PdPt3Si4 (Pm) was studied in r²SCAN, where its permittivity at 633 nm (ε1) equals 7.8 and its permittivity at 633 nm (ε2) equals 14.

Within r²SCAN, orthorhombic GaLa₄Ge₃ (Pmm2) is found to have a states at the Fermi level per eV per atom of its element (La 5d) of 0.60, a states at the Fermi level per eV per atom of its element (La 4f) of 0.066, a states at the Fermi level per eV per atom of its element (Ga 4s) of 0.014, a states at the Fermi level per eV per atom of its element (Ga 4p) of 0.17, a states at the Fermi level per eV per atom of its element (Ge 4s) of 0.025 and a states at the Fermi level per eV per atom of its element (Ge 4p) of 0.18.

orthorhombic CrZrB₄ (Cmmm) was studied in r²SCAN (remark: metallic, and in good metals electrons carry most of the heat), where its bulk over shear modulus equals 1.10, its longitudinal sound speed equals 9.79 km/s, its transverse sound speed equals 6.27 km/s, its mean sound speed equals 6.89 km/s, its Debye temperature equals 984 K and its minimum lattice thermal conductivity equals 2.9 W/(m K).

orthorhombic RhNiO₂ (Pmmm) was studied in r2SCAN+U, where its absorption of a small sphere in water (400 to 700 nm) equals 19 μm²/μm³ and its absorption of a small sphere in water (700 to 1350 nm) equals 4.3 μm²/μm³.